Simulation summary

Crystal; Space group; Method; Remark; Formation energy [eV/atom]
lead calcium niobium oxide (PbCaNb2O6); #123; r²SCAN; doubtful: it includes the strain energy of another functional's geometry; -2.63